Calculated properties

1. La2 Mg1 O6 Ti1 (R-3, #148): DFT-PBEsol E_f -3.39 eV/atom
2. O3 Pb1 Sn1 (Amm2, #38): RPBE (remark: doubtful: it includes the strain energy of another functional's geometry) E_f -1.16 eV/atom
3. TiCuW2 (R3m): SCAN (remark: doubtful: it includes the strain energy of another functional's geometry) E_f 0.36 eV/atom
4. KSrNbBiO6 (F-43m): MACE-MPA-0 (machine-learned potential) E_f -2.24 eV/atom
5. C2 N3 Ti5 (R-3m, #166): MACE-MPA-0 (machine-learned potential) E_f -1.45 eV/atom
6. Ag2 Sn2 Sr1 (I4/mmm, #139): DFT (LDA) E_f -0.41 eV/atom
7. ordered AlAs0.75Sb0.25 (Cm, #8): DFT-PBEsol (remark: doubtful: it includes the strain energy of another functional's geometry) E_f -0.32 eV/atom
8. As1 Br1 K2 Li2 (R3m, #160): DFT (LDA) E_f -0.91 eV/atom
9. B3 P4 Sb1 (P-4m2, #115): RPBE (remark: doubtful: it includes the strain energy of another functional's geometry) E_f -0.08 eV/atom
10. ordered NiGe0.125Si0.875 (Pm, #6): SCAN (remark: doubtful: it includes the strain energy of another functional's geometry) E_f -0.49 eV/atom
11. Pt1 S4 W1 (P-6m2, #187): optB88-vdW (remark: doubtful: it includes the strain energy of another functional's geometry) E_f -0.44 eV/atom
12. SrCo4C (Pnma): DFT-PBE E_f 0.14 eV/atom